When Bi substituting for P in tetragonal InAlP2 (P-4m2, No. 115) is calculated with G0W0@r²SCAN + r²SCAN relaxation energies (remark: not converged with the cell's size; spin-orbit coupling matters here, and is left out; not checked against measurements), the transition level above valence band (+1/0) is 0.31 eV.
When an In atom (bonded to 6 O; 2.80 Å from the defect) at interstitial H (charge -1; as a hydroxyl; nearest metals In at 2.6 Å, In at 2.7 Å, In at 2.7 Å, In at 2.8 Å and In at 2.9 Å) in amorphous In-Ga-Zn-O (In:Ga:Zn = 2:3:1) is calculated with r2SCAN (remark: not checked against measurements; a learned potential made the glass; it may ionize in a larger cell; metals trap two of the electrons, and in HSE06 such forms are almost never as stable as charge +1; includes a lasting rearrangement of the glass; without the cell's charged background, about 0.2 eV higher per unit of positive charge; with the core hole its sign may differ), the initial-state In 1s binding-energy shift (relative to its element's mean in the defect-free film) is 0.13 eV and the initial-state In 1s binding-energy shift (relative to the same atom without the defect) is 0.13 eV.
We ran r²SCAN+rVV10 on the band of the bend of CH bonded to two C (mixed with the C-C stretch of CH bonded to two C; the highest in wavenumber of 7 such; one mode per cell) at the reacting site after the step Si-H* + CoCp2 → Si-C5H5* + CoH(C5H5) on Si(100)-(2×1), with one H on each dimer atom (1.2 nm² cell) (remark: the product may have lower forms) and found that its share of the named motion in the band is 68 %.
We ran G0W0@ωB97X-D3(BJ)//ωB97X-D3(BJ) on gaseous GeH2(iPr) (name: dihydrido(isopropyl)germanium) (remark: not checked against measurements) and found that its binding energy of occupied level 1 (counted from the highest, with levels of like energy grouped) is 8.1 eV, its binding energy of occupied level 2 (counted from the highest, with levels of like energy grouped) is 10.3 eV, its binding energy of occupied level 3 (counted from the highest, with levels of like energy grouped) is 10.6 eV, its binding energy of occupied level 4 (counted from the highest, with levels of like energy grouped) is 11.7 eV, its binding energy of occupied level 5 (counted from the highest, with levels of like energy grouped) is 12.0 eV and its binding energy of occupied level 6 (counted from the highest, with levels of like energy grouped) is 12.5 eV.
When Ti substituting for Hf next to Sn substituting for Hf in monoclinic hafnium(IV) oxide (P21/c, No. 14) (charge +1, spin 1/2, about C1 symmetry, nucleus: Ti with 7 O at 1.89 to 2.24 Å, part of the defect, 2.06 Å from the atom with the most spin) is calculated with PBEsol on HSE06 geometries (remark: not checked against measurements), the quadrupole coupling eQVzz/h of ⁴⁷Ti is 11.0 MHz.
When monoclinic (P21/c) HfO2 with Mg on 3.12% of the cation sites, compensating vacancies on 1.56% of the O sites and uncompensated vacancies on 3.12% of the O sites (stress-free, one quasi-random Hf31MgO61 cell) is calculated with r²SCAN+rVV10 (remark: not checked against measurements), the mean static permittivity (at fixed strain) is 17.2, the mean optical permittivity is 4.88, the lowest principal static permittivity (at fixed strain) is 14.4, the middle principal static permittivity (at fixed strain) is 17.9 and the highest principal static permittivity (at fixed strain) is 19.5.
When Zn substituting for Ga next to Zn substituting for Ga in wurtzite gallium mononitride (P63mc, No. 186) (lowest-energy configuration for each charge state) is calculated with HSE06 (remark: the pair may not be bound; not checked against measurements), the relaxation volume (charge -2, Fermi level at the valence band top) is 4.6 Å³, the relaxation volume (charge -2, Fermi level at the conduction band bottom) is -7.6 Å³, the slope of the formation energy with tensile biaxial strain in the (001) plane (charge -2, Fermi level at the valence band top) is -45 meV/%, the slope of the formation energy with tensile strain under uniaxial stress along [100] (charge -2, Fermi level at the valence band top, minimum over orientations) is -16 meV/% and the slope of the formation energy with tensile strain under uniaxial stress along [100] (charge -2, Fermi level at the valence band top, maximum over orientations) is -14 meV/%.
When the short-circuited TiN(111)/Pca2_1-Hf0.5Zr0.5O2(001)/TiN(111) heterostructure with each electrode terminated by its Ti plane (8 cation planes thick, ordered alloy, rock-salt TiN strained to fit the film, abrupt single-domain model, polarization counted from cubic fluorite, with 1/2 O added and 1/2 H added for each outermost cation at its top interface, polarized toward the top interface) is calculated with RPBE on r²SCAN+rVV10 geometries (remark: the same calculation in HSE06 missed its lab check), the electron barrier (interface that the polarization points away from) is 0.84 eV, the electron barrier (interface that the polarization points toward) is 0.93 eV, the hole barrier (interface that the polarization points away from) is 3.33 eV and the hole barrier (interface that the polarization points toward) is 3.25 eV.
We ran r2SCAN on an O atom (bonded to 2 Ga and 1 Zn; 3.59 Å from the defect) at an O vacancy (charge 0; the missing O was bonded to 1 Ga and 3 Zn; nearest metals Ga at 1.6 Å, Zn at 1.6 Å, Zn at 2.1 Å, Zn at 2.4 Å and Ga at 3.4 Å) in amorphous In-Ga-Zn-O (In:Ga:Zn = 1:3:6) (remark: not checked against measurements; a learned potential made the glass; with the core hole its sign may differ) and found that its initial-state O 1s binding-energy shift (relative to its element's mean in the defect-free film) is -0.01 eV and its initial-state O 1s binding-energy shift (relative to the same atom without the defect) is -0.01 eV.
We ran harmonic transition-state theory on r²SCAN+rVV10//rev-vdW-DF2 on the surface step NH3* + F* → NH2* + HF* on the (100) face of iridium (remark: the same calculation in rev-vdW-DF2 missed its lab check on barriers; a lower minimum lies just before the saddle) and found that its log10 of the forward rate constant in s⁻¹ (200 °C, per site at unit coverages) is 3.4, its log10 of the forward rate constant in s⁻¹ (300 °C, per site at unit coverages) is 4.9 and its log10 of the forward rate constant in s⁻¹ (400 °C, per site at unit coverages) is 5.9.
We ran r²SCAN+rVV10 on In-doped rocksalt Zn0.67Mg0.33O with In on 4.17% of cation sites and charge-compensating cation vacancies on 2.08% (cell and ions relaxed to zero stress, single Zn29Mg16In2O48 SQS cell) (remark: the same calculation in HSE06 missed its lab check) and found that its calculated band gap (counting any defect levels) is 2.20 eV.
When the elementary step SiI2(CH3)2* + * → SiI2CH3* + CH3* on Cu(111) is calculated with rev-vdW-DF2 (remark: not checked against measurements), the reaction energy (each species adsorbed separately) is 1.09 eV.